DFT results

crystal	symmetry	system	theory	remark	result
WCr3O8	Pm	-	revPBE	-	density of states N(E) averaged over approximately EF ± 0.4 eV 0.310 states/eV per atom; near-EF spin polarization 75.43 %; maximum local spin moment 2.565 Bohr magnetons
Sr2NiTeO6	P4/mbm	-	GGA-PBE	-	density of states N(E) averaged over approximately EF ± 0.4 eV 0.306 states/eV per atom; near-EF spin polarization -36.35 %; maximum local spin moment 0.389 Bohr magnetons; relative energy E_rel (reference: I4/m ordering) 63.77 meV per atom
bcc Sn	Im-3m	-	r²SCAN	-	density of states N(E) averaged over approximately EF ± 0.4 eV 0.559 states/eV per atom
ordered TiS0.5Se0.75Te0.75	P3m1	cell parameters taken from Mo4S2Se3Te3	DFT-LDA	doubtful	density of states N(E) averaged over approximately EF ± 0.4 eV 0.708 states/eV per atom
Ti3Mo3C5	Cm	-	AM05	-	density of states N(E) averaged over approximately EF ± 0.4 eV 0.381 states/eV per atom
TaCr5N6	P-6m2	-	PW91	-	density of states N(E) averaged over approximately EF ± 0.4 eV 0.682 states/eV per atom
Hf5NbC6	C2/m	-	RPBE	-	density of states N(E) averaged over approximately EF ± 0.4 eV 0.182 states/eV per atom
Ti2TaMoAl12	P4/mmm	+1.5% shear strain between [110] and [001]	GGA-PBEsol	-	density of states N(E) averaged over approximately EF ± 0.4 eV 0.349 states/eV per atom; ΔE vs. the undeformed cell 1.139 meV per atom; stress in shear 1.592 GPa